Compound & Space group & System & Theory & Remark & Result \\
\hline
two-atom system of uncharged Mo and Sb in free space & - & ΔE = E$_{pair}$ − ΣE_atom, lowest electronic state identified & scalar-relativistic CCSD(T) & not checked against measurements & interatomic potential at 0.35 Å 8416.8 eV; interatomic potential at 0.4 Å 5775.3 eV; interatomic potential at 0.45 Å 4143.4 eV; interatomic potential at 0.5 Å 3078.5 eV; interatomic potential at 0.6 Å 1772.3 eV; interatomic potential at 0.7 Å 1028.2 eV \\
GaN (wurtzite), Ge content 18.8% of cation sites, compensating cation vacancies 6.25% of cation sites & - & fully relaxed Ga$_{36}$Ge$_{9}$N$_{48}$ supercell, one special quasi-random structure & r2SCAN+rVV10 & - & ECN(Ga) 3.9; average bond length of Ga 1.938 Å; ECN(Ge) 3.9; average bond length of Ge 1.860 Å; ECN(N) 3.7; average bond length of N 1.920 Å \\
amorphous Al$_{2}$O$_{3}$ with 7.2 OH/nm² & - & reaction Ru(tmm)(CO)3 → Ru(tmm)(CO)2* + CO (Ru(tmm)(CO)3 = tricarbonyl(trimethylenemethane)ruthenium) at a full inhibitor layer of aniline (bound by aniline + OH* → C6H6N* + H2O; 4.5 per nm²), less one molecule per cell,, 1.11 nm² supercell, gas pressure 10 Pa & transition-state theory on rev-vdW-DF2//r2SCAN+rVV10 & not checked against measurements; from a constrained structure, not a true saddle; one patch of a glass that a learned potential made; the final products' energy is unknown; the slab has a lower form; with estimated vibrations & log10 of the net turnover frequency in s⁻¹ at 150 °C, neglecting competing reactions -39.7; log10 of the net turnover frequency in s⁻¹ at 250 °C, neglecting competing reactions -32.2; log10 of the net turnover frequency in s⁻¹ at 350 °C, neglecting competing reactions -27.0 \\
In3AlAs4 & P-43m & interstitial Cr, an ordered alloy, in the growth that favours it most, with chemical potentials relative to the elements of -0.08 eV for Cr & r2SCAN+rVV10 with HSE06 band edges & a lower state may be missing; not checked against measurements & formation energy at the VBM for charge state +2 0.58 eV; formation energy at the VBM for charge state +1 0.70 eV; defect formation enthalpy with the Fermi energy at midgap 1.22 eV \\
disilicon dinitride oxide & Cmc2$_{1}$, orthorhombic & B$_\text{N}$ defect & r²SCAN & - & N$_{unpaired}$ (q = -2) 0.0; μ_B in the PAW sphere at defect charge state q = +3 0.24 μ_B; μ_B in the PAW sphere at defect charge state q = +1 0.24 μ_B; μ_B in the PAW sphere at defect charge state q = -1 0.32 μ_B \\
(0001)-oriented AlN with NH$_{2}$ (θ = 0.75) and NH$_{3}$ (θ = 0.25) preadsorbed on separate top Al atoms, plus HF adsorbed at an areal density of 8.0 × 10¹⁴ cm⁻² & - & surface unit cell of 1.00 nm² & r2SCAN+rVV10 & the polar slab has an unscreened field & valence-band maximum (VBM) of the upper half-slab on the absolute vacuum scale -5.63 eV; lowest empty level of the top half of the slab, measured from vacuum -1.29 eV \\
Ru(0001), with a quarter layer of O in hcp hollows (2×2) & - & C atom (in C9H15Pt; bonded to 2 H and C, and to 2 Ru of the surface) of the adsorbed product of the step Pt(MeCp)Me3 → C9H15Pt* + H* (Pt(MeCp)Me3 dissociates at a C-H bond of the ring's methyl), coverage 0.99 per nm² & r2SCAN on r2SCAN+rVV10 geometries & the product may have lower forms & ground-state QTAIM charge of C -0.19 e; Bader atomic charge q(C) in the core-hole final state, hole charge counted -1.13 e; core-hole-induced increase in the adsorbate's Bader electron count (overestimates CT) 0.76 \\
amorphous HfO$_{2}$ with 6.7 OH/nm² & - & reaction OH* + iPrOH → OiPr* + H2O (iPrOH = isopropanol), 1.19 nm² supercell, gas pressure 10 Pa & transition-state theory on HSE06-D3(BJ)//r2SCAN+rVV10 & r2SCAN+rVV10 missed its lab check on sticking probabilities; one patch of a glass that a learned potential made & Arrhenius activation energy E$_{a}$ with the adsorbed state as initial state, T = 250 °C 0.49 eV; log10 of the first-order rate constant for reaction of the adsorbed species, in s⁻¹, at 250 °C 8.0; log10 k$_{r}$ (reverse reaction, k$_{r}$ in s⁻¹) at 250 °C 9.9; log10 of the fraction of impinging molecules that react at 250 °C -0.1 \\